Computed values

the GeTe(112̄0) (R3m)/BeO(112̄0) (P6₃mc) interface was studied in r2SCAN+rVV10 with HSE06 band edges, where its valence band step from the substrate to the film equals 3.77 eV and its conduction band step from the substrate to the film equals -5.12 eV. an Ir(100) (Fm3̄m)/CaMoO₄(001) (I4₁/a) stack was studied in r2SCAN+rVV10, where its shortest interatomic distance across the interface equals 2.02 Å and its interface dipole equals 1.25 eV. Within r2SCAN+rVV10, Fm-3m Ca(111) on Pnma ZrPtGe(001) is found to have an interface separation energy of 2.74 J/m², a shortest interatomic distance across the interface of 2.90 Å and a ΔΦ (film relative to the substrate) of -1.38 eV. Within r2SCAN+rVV10 with HSE06 band edges, the CdSe(111)A (F4̄3m)/Sb₂Te₃(0001) (R3̄m) interface is found to have a valence band step from the substrate to the film of -0.293 eV and a conduction band step from the substrate to the film of 0.886 eV. Within r2SCAN+rVV10 with HSE06 band edges, a SrFI/WS₂ heterobilayer (remark: this method failed a lab check: barrier for holes) is found to have a valence band step from the top layer to the bottom layer of 1.36 eV. Within r2SCAN+rVV10, Fm-3m BaS(100) on I4/mmm Ca4P2O(001) is found to have an interface separation energy of 1.24 J/m², a shortest interatomic distance across the interface of 2.79 Å and an interface dipole of -0.391 eV. Within r2SCAN+rVV10 with HSE06 band edges, a W₀.₂₅Mo₀.₇₅Se₂/HfSe₂ heterobilayer (remark: this method failed a lab check: barrier for holes) is found to have a valence band step from the top layer to the bottom layer of -0.318 eV. Within r2SCAN+rVV10 with HSE06 band edges, the ZnAl₂S₄(111) (Fd3̄m)/Zr₂N₂S(0001) (P6₃/mmc) interface is found to have a valence band step from the substrate to the film of -0.588 eV and a conduction band step from the substrate to the film of 1.39 eV. Fm-3m Pt(111) on R-3m NiBr2(0001) was studied in r2SCAN+rVV10, where its shortest interatomic distance across the interface equals 3.12 Å and its interface dipole equals 0.661 eV. Within r2SCAN+rVV10 with HSE06 band edges, Sc₃InN(111) (Pm3̄m)/Zr₃N₄(100) (Pnma) (remark: this method failed a lab check: a barrier's change between two metals on one substrate) is found to have an electron injection barrier of 0.229 eV and a hole injection barrier of 1.73 eV. Im-3m Fe(110) on Pm-3m PdCu3(110) was studied in r2SCAN+rVV10, where its interface separation energy equals 3.66 J/m², its shortest interatomic distance across the interface equals 2.38 Å and its ΔΦ (film relative to the substrate) equals 0.179 eV. Within r2SCAN+rVV10, Cd(0001) on Ti2N(111) (anti-rutile structure) is found to have a work of interfacial separation per unit area of 1.63 J/m², an effective work of adhesion min(W_sep, 2γ_metal) of 0.919 J/m², a contact angle (CA) of 0 ° and an interfacial spacing d of 2.55 Å. a Ga₀.₈₇₅In₀.₁₂₅Sb/GaSb heterostructure on a (001) GaSb substrate was studied in HSE06+SOC, where its conduction band step from the first layer to the second layer equals 0.0846 eV, its valence band step from the second layer to the first layer equals 0.0518 eV, its computed Eg(first layer) equals 0.453 eV and its computed Eg(second layer) equals 0.589 eV. Within r2SCAN+rVV10 with HSE06 band edges, the InF₃(0001) (R3̄c)/SiO₂(101) (I4̄2d) interface is found to have a valence band step from the substrate to the film of -2.40 eV and a conduction band step from the substrate to the film of -3.79 eV. Within r2SCAN+rVV10 with HSE06 band edges, NbGe₂(0001) (P6₂22)/Cu₂ZnSiTe₄(001) (I4̄2m) (remark: this method failed a lab check: a barrier's change between two metals on one substrate) is found to have an electron injection barrier of 0.231 eV and a hole injection barrier of 0.647 eV. Within r2SCAN+rVV10, a Sr(101̄0) (P6₃/mmc)/GaN(101̄0) (P6₃mc) stack is found to have a shortest interatomic distance across the interface of 2.42 Å and an interface dipole of -1.84 eV. Within r2SCAN+rVV10 with HSE06 band edges, the MgF₂(100) (P4₂/mnm)/AgGaTe₂(110) (I4̄2d) interface is found to have a valence band step from the substrate to the film of -6.01 eV and a conduction band step from the substrate to the film of 2.57 eV. Within r2SCAN+rVV10, an InGaZnO₄(112̄0) (R3m)/MgSb₂O₆(101) (P4₂/mnm) stack is found to have an interface separation energy of 1.34 J/m², a shortest interatomic distance across the interface of 1.79 Å and an interface dipole of -0.626 eV. Within r2SCAN+rVV10 with HSE06 band edges, Ti₅Si₃(101̄0) (P6₃/mcm)/Gd₂Ti₂O₇(110) (Fd3̄m) (remark: this method failed a lab check: a barrier's change between two metals on one substrate; 4f levels left out) is found to have an electron injection barrier of 0.374 eV and a hole injection barrier of 4.12 eV. Within r2SCAN+rVV10, a TaS₂(0001) (P6₃/mmc)/NbO₂(100) (I4₁/a) stack (remark: this method failed a lab check: work of separation) is found to have an interface separation energy of 0.525 J/m². Within r2SCAN+rVV10, a HfO₂(011) (Pbca)/CuAlS₂(101) (I4̄2d) stack is found to have an interface separation energy of 1.90 J/m², a shortest interatomic distance across the interface of 1.84 Å and an interface dipole of -2.19 eV. a Ni₃P(110) (I4̄)/Au(100) (Fm3̄m) stack was studied in r2SCAN+rVV10, where its interface separation energy equals 2.55 J/m², its shortest interatomic distance across the interface equals 2.55 Å and its ΔΦ (film relative to the substrate) equals -0.328 eV. Ni₃Sn₄(100) (C2/m)/SnWO₄(100) (Pnna) was studied in r2SCAN+rVV10 with HSE06 band edges (remark: this method failed a lab check: a barrier's change between two metals on one substrate), where its electron injection barrier equals 0.174 eV and its hole injection barrier equals 1.60 eV. Within r2SCAN+rVV10 with HSE06 band edges, RuAl(111) (Pm3̄m)/Rb₂PbCl₆(111) (Fm3̄m) (remark: this method failed a lab check: a barrier's change between two metals on one substrate) is found to have an electron injection barrier of -0.420 eV and a hole injection barrier of 2.70 eV.